Calculated properties

Calculations on PbHg<sub>5</sub>S<sub>6</sub> [Pm, #6] with r2SCAN (remark: doubtful: it includes the strain energy of another functional's geometry) yield an E<sub>f</sub> of -0.2 eV atom⁻¹.
With MACE-MPA-0 (machine-learned potential), we obtain for Be3CdS2Te2 [R3m] an E<sub>f</sub> of -0.5 eV atom⁻¹.
Calculations on CoCuIn [P6<sub>3</sub>/mmc, #194] with PBE yield an E<sub>f</sub> of 0.2 eV atom⁻¹.
Calculations on AuGaCl<sub>4</sub> [C2/m, #12] with LDA (remark: doubtful: it includes the strain energy of another functional's geometry) yield an E<sub>f</sub> of -0.8 eV atom⁻¹.
Calculations on ZrWC<sub>2</sub> [P4/mmm, #123] with r2SCAN yield an E<sub>f</sub> of -0.4 eV atom⁻¹.
With MS2, we obtain for AgAu<sub>2</sub>N [P4/mmm, #123] (remark: doubtful: it includes the strain energy of another functional's geometry) an E<sub>f</sub> of 0.9 eV atom⁻¹.
Calculations on tungsten trisulfide (WS<sub>3</sub>) [Cmcm, #63] with r2SCAN+rVV10 (remark: doubtful: it includes the strain energy of another functional's geometry) yield an E<sub>f</sub> of -0.2 eV atom⁻¹.
With AM05, we obtain for Pb<sub>2</sub>HfTiO<sub>6</sub> [P4mm, #99] (remark: doubtful: it includes the strain energy of another functional's geometry) an E<sub>f</sub> of -2.5 eV atom⁻¹.
Calculations on RuFeCd<sub>2</sub>O<sub>6</sub> [Cmcm, #63] with PBE+U yield an E<sub>f</sub> of -1.3 eV atom⁻¹.
Calculations on Al<sub>5</sub>N<sub>3</sub>P<sub>2</sub> [R-3m, #166] with PBE (remark: doubtful: it includes the strain energy of another functional's geometry) yield an E<sub>f</sub> of -0.5 eV atom⁻¹.
With r2SCAN, we obtain for a sheet of MoZrSe4 (remark: doubtful: it includes the strain energy of another functional's geometry) an E<sub>f</sub> of -1.0 eV atom⁻¹.
Calculations on ordered Sn<sub>0.75</sub>Ge<sub>0.25</sub>Se<sub>2</sub> [P2/m, #10] with LDA (remark: doubtful: it includes the strain energy of another functional's geometry) yield an E<sub>f</sub> of -0.3 eV atom⁻¹.
Calculations on GeSi<sub>2</sub>O<sub>6</sub> [C222, #21] with PBE (remark: doubtful: it includes the strain energy of another functional's geometry) yield an E<sub>f</sub> of -2.4 eV atom⁻¹.
Calculations on BaSr2TiMoO8 [R3m] with PBEsol yield an E<sub>f</sub> of -2.9 eV atom⁻¹.
Calculations on Cs<sub>2</sub>Ga<sub>2</sub>Br<sub>3</sub>F<sub>3</sub> [R3m, #160] with LDA yield an E<sub>f</sub> of -2.0 eV atom⁻¹.
With LDA, we obtain for calcite-type gallium borate an E<sub>f</sub> of -2.4 eV atom⁻¹.
Calculations on calcium zirconate (CaZrO<sub>3</sub>) [P4mm, #99] with PBE yield an E<sub>f</sub> of -3.2 eV atom⁻¹. Experimentally, CaZrO3 (Pnma) has a formation enthalpy of -1765.2 kJ/mol, or -3.6591 eV/atom (298 K).
With WC, we obtain for LaSbIn<sub>2</sub>O<sub>6</sub> [P-3m1, #164] (remark: doubtful: it includes the strain energy of another functional's geometry) an E<sub>f</sub> of -1.9 eV atom⁻¹.
Calculations on PbSnSTe [Pmm2, #25] with PBE yield an E<sub>f</sub> of -0.3 eV atom⁻¹.
With vdW-DF-C09, we obtain for Ge<sub>2</sub>SbScS<sub>5</sub> [P3m1, #156] an E<sub>f</sub> of -0.9 eV atom⁻¹.
With PET-OMAD-S (machine-learned potential), we obtain for Pt<sub>3</sub>SSe<sub>4</sub>Te [Cm, #8] (remark: doubtful: it includes the strain energy of another functional's geometry) an E<sub>f</sub> of -0.1 eV atom⁻¹.
Calculations on KBiSn<sub>2</sub>O<sub>6</sub> [P4/mmm, #123] with PBEsol yield an E<sub>f</sub> of -1.6 eV atom⁻¹.
Calculations on Ti<sub>2</sub>TaC<sub>2</sub>Si [P6<sub>3</sub>mc, #186] with PW91 (remark: doubtful: it includes the strain energy of another functional's geometry) yield an E<sub>f</sub> of -0.8 eV atom⁻¹.
Calculations on Co<sub>4</sub>NiAl<sub>5</sub> [P4/m, #83] with TPSS (remark: doubtful: it includes the strain energy of another functional's geometry) yield an E<sub>f</sub> of -0.6 eV atom⁻¹.